DFT results

Pt5Ag [No. 123], (110) face, 7.8-Å-thick slab
functional: hybrid DFT (HSE06)
work function: 5.4 eV

OsOCl2 [No. 71]
functional: HSE06+D3(BJ)
electronic density of states near the Fermi level (within about 0.2 eV): 0.176 states/eV per atom
average Fermi velocity: 10.15 10⁵ m/s

Zr3IrRhNiAl3 [No. 143], neutral Zr antisite on the Al site, calculated in a cell of 27 atoms
functional: DFT (r2SCAN)
electronic density of states near the Fermi level (within about 0.4 eV): 0.536 states/eV per atom

TiNbMo4Ru2 [No. 166], (10-10) face, 3.8-Å-thick slab
functional: DFT (r2SCAN)
work function: 3.9 eV

Hf3Cu2Al7 [C2/m]
functional: hybrid DFT (HSE06)
electronic density of states near the Fermi level (within about 0.4 eV): 0.287 states/eV per atom

InGe [P4/mmm]
functional: AM05
remark: doubtful: it relaxed to a cell whose proportions differ from the given one's by over 8%
electronic density of states near the Fermi level (within about 0.4 eV): 0.469 states/eV per atom
ΔH_mix from the I4/mmm end members In and Ge: 45.57 meV atom⁻¹

Rh2B [No. 62], (010) face, 3.8-Å-thick slab
functional: r²SCAN+D3(BJ)
work function: 4.7 eV

NiAs-type IrSn, Sb dopant on an Ir site, doped with 5.56% antimony
functional: DFT (r2SCAN)
lattice parameter a: 4.054 angstrom
c: 5.571 angstrom
⟨d⟩ from the doped site to its 8 NNs: 2.880 angstrom
relative change in volume per atom: 2.144 %

NiTeO [P4/nmm], Cu substituting for Ni, 1 in 8
functional: DFT (PBEsol)
lattice parameter a: 3.752 angstrom
c: 7.381 angstrom
⟨d⟩ from the doped site to its 4 NNs: 2.143 angstrom
relative change in volume per atom: -1.229 %

Pt2S3Se [C2/m], sheet, 2 layers
functional: HSE06+D3
theoretical E_gap: 1.8 eV

Al2PAs [R-3m], (11-20) surface, 5.4 Å film
functional: hybrid DFT (HSE06)
work function: 4.7 eV

Co5WSi4 [No. 123]
functional: DFT (PBEsol)
volume per atom: 11 Å³/atom

Bi2InS4Cl [No. 12], (010) face, 7.8-Å-thick slab
functional: hybrid DFT (HSE06)
surface formation energy: 0.2 J/m2

K2VBr6 [No. 225]
functional: BEEF-vdW
magnetic moment: 0.1 μB/atom

CuBSSe [No. 9], (010) face, 3.6-Å-thick slab
functional: hybrid DFT (HSE06)
mean nearest-neighbour distance: 1.987 angstrom
film thickness measured between the outermost atomic centers: 3.033 angstrom
minimum distance between any two atoms: 1.823 angstrom

Cd4OS3 [No. 31]
functional: hybrid DFT (HSE06)
volume per atom: 23 Å³/atom